First-principles data

We ran DD-PBE0 on HSE06 geometries on a nearest-neighbor $\mathrm{Ca_{Al}}$–$\mathrm{V_{N}}$ pair in 2H-aluminum nitride (charge -1, spin 1/2, about C1 symmetry, nucleus: N with 4 Al at 1.86 to 1.91 Å, 4.91 Å from the atom with the most spin) and found that its isotropic ¹⁴N hyperfine coupling a is 22.6 MHz, its axial ¹⁴N hyperfine coupling b (A∥ = a + 2b) is 2.29 MHz, its quadrupole coupling eQVzz/h of ¹⁴N is 0.15 MHz and its net spin on the atom (in its Voronoi cell) is 0.053 electrons.